{"formula": "trigonal Y2CF2 (11-20)", "sg": "P-3m1, trigonal", "case": "10.9 Å thick film", "xc": "r2SCAN", "ionization potential (IP) [eV]": 3.09}
{"formula": "monoclinic aluminum telluride (010)", "sg": "Cc, monoclinic", "case": "12.7 Å thick film", "xc": "LAK", "ionization potential (IP) [eV]": 5.23}
{"formula": "monoclinic CdSbO2Cl (010)", "sg": "P21/m, monoclinic", "case": "10.0 Å thick film", "xc": "PBEsol", "ionization potential (IP) [eV]": 5.95}
{"formula": "orthorhombic ZnLiCl3", "sg": "Cmc21, orthorhombic", "case": "two-dimensional structure, N = 3 layers", "xc": "rVV10", "ionization potential (IP) [eV]": 7.82}
{"formula": "Rb2LiVS4", "sg": "Fddd", "case": "(010) surface, 6.5 Å film", "xc": "HSE06", "ionization potential (IP) [eV]": 5.59}
{"formula": "rhombohedral lutetium(III) telluride (11-20)", "sg": "R-3, rhombohedral", "case": "14.6 Å thick film", "xc": "HISS", "ionization potential (IP) [eV]": 6.39}
{"formula": "LaYS3", "sg": "P21/m", "case": "(100) surface, 15.6 Å film", "xc": "HSE06", "ionization potential (IP) [eV]": 6.13}
{"formula": "IrKS2", "case": "slab model of the (11-20) surface, approximately 11 Å thick, indexed in the ordered unit cell, with Cs on the outermost K sites", "xc": "optPBE-vdW", "ionization potential (IP) [eV]": 2.89}
{"formula": "orthorhombic potassium hydrosulfide (110)", "sg": "Pmc21, orthorhombic", "case": "4.1 Å thick film", "xc": "PBEsol", "ionization potential (IP) [eV]": 4.29}
{"formula": "BaZrN2", "sg": "P4/nmm", "case": "(100) surface, 8.3 Å film", "xc": "HSE06", "ionization potential (IP) [eV]": 3.21}
{"formula": "BaSn5Te6", "sg": "C2/m", "case": "(010) surface, 20.4 Å film", "xc": "HSE06", "ionization potential (IP) [eV]": 5.05}
{"formula": "monoclinic Hg2CdTe3 (010)", "sg": "Cc, monoclinic", "case": "20.7 Å thick film", "xc": "HISS", "ionization potential (IP) [eV]": 5.57}